Computed values

| Crystal | System | Method | Remark | Result |
|---|---|---|---|---|
| TiN (100), bare | reaction MoCl5 → MoCl4* + Cl* at a full inhibitor layer of iodoethane (bound by EtI → C2H5* + I*; 1.7 per nm²), 1.78 nm² periodic slab model | r2SCAN+rVV10 | not checked against measurements; its electronic state is in doubt; the inhibitors move aside, over an unknown barrier | energy of the transition state with respect to the separated reactants -4.48 eV; reaction barrier from the adsorbed state 0.98 eV; shift of the transition-state energy by the inhibitor, inhibited less uninhibited surface, each at its best site 1.15 eV; reaction energy before product desorption, relative to the separated reactants -5.31 eV |
| amorphous HfO2 with 6.7 OH per nm² | reaction CHO2* + H2O → HCOOH + OH* at a full inhibitor layer of HCOOH (bound by HCOOH + OH* → CHO2* + H2O; 6.7 per nm²), 1.19 nm² cell, gas at 10 Pa | transition-state theory on r2SCAN+rVV10 | this method missed its lab check on layers' densities and losses; a higher saddle may lie on the way; an unconfirmed saddle; one patch of a glass that a learned potential made; the loss may only thin the layer; with estimated vibrations | log10(r_net / s⁻¹) per site at 150 °C, competing reactions neglected -3.1; log10(r_net / s⁻¹) per site at 250 °C, competing reactions neglected -1.9; log10(r_net / s⁻¹) per site at 350 °C, competing reactions neglected -1.1; log10(r_net / s⁻¹) per site at 450 °C, competing reactions neglected -0.4 |